DFT results

compound	symmetry	case	method	remark	result
hexagonal CrZr6As2	P-62m	under 15 GPa	DFT-PBEsol	-	atomic volume 17.2 Å^3/atom
PdAgZnAl	F-43m	-	r²SCAN+SOC	-	atomic volume 14.8 Å^3/atom
monoclinic ZnNaKO2	C2/m	-	MACE-MPA-0 (machine-learned potential)	-	incompressibility 45 GPa
Sc2MnRh3	Cmmm	-	PET-OMat-S (machine-learned potential)	-	GH 62.37 GPa; E_VRH 162.7 GPa; Hill-averaged Poisson ratio 0.304; polycrystalline longitudinal sound velocity 5.301 km s⁻¹; transverse sound velocity vt of the polycrystalline aggregate 2.810 km s⁻¹; Debye temperature (elastic) 371.9 K
Ca3AsClBr2	P4/mmm	-	DFT-PBEsol	-	incompressibility 39 GPa
orthorhombic Cs3AsO2S2	Imm2	-	DFT (LDA)	doubtful: it includes the strain energy of another functional's geometry	ΔEf -1.43 eV/atom
cubic ordered YAs0.75P0.25	Pm-3m	-	PET-OMat-S (machine-learned potential)	without LO-TO splitting	ω_max(Γ) 219 1/cm
hexagonal Bi2SnHf6	P-62m	-	DFT-r2SCAN	-	DOS near EF (about ±0.2 eV) 0.360 states/eV per atom; GH 38.43 GPa; E_VRH 103.8 GPa; C11 170.5 GPa; C12 112.1 GPa; C13 81.40 GPa
tetragonal ordered Mg0.2Zn0.8S0.6Se0.4	I-4m2	at the lattice parameters of CdZn4S3Se2	DFT-r2SCAN	-	conduction-band effective mass 0.18 m0
Y3RhPd2Ga3	P-62m	-	DFT-r2SCAN	-	calculated electronic band gap 0.00 eV
tetragonal ordered Ti3Al0.5In0.5N	P4/mmm	-	DFT-PBEsol	-	ΔEf -1.03 eV/atom
monoclinic Ni5CuAg2Ru4	Cm	Cm atomic arrangement with 33% mixed pairs	DFT-HSE06	-	net magnetization 1.08 μB/atom
hexagonal Cu15Pt	P-6m2	-	SevenNet-0 (machine-learned potential)	-	ΔEf -0.03 eV/atom
monoclinic ordered In0.75Ga0.25P0.75As0.25	Cm	at the lattice parameters of In3GaP3Sb	DFT (LDA)	-	calculated electronic band gap 0.00 eV
monoclinic Pt2Fe2V	C2/m	uniaxially strained by +2% along [010]	PET-OMat-S (machine-learned potential)	-	energy relative to the unstrained structure 1.485 meV atom⁻¹; uniaxial stress (tension positive) 1.841 GPa
octafluoronaphthalene (C10F8)	-	under 1.5 GPa	PET-OMat-S+D3(BJ) (machine-learned potential)	-	lowest optical-branch frequency at the BZ center (negative for an imaginary mode) -35.87 1/cm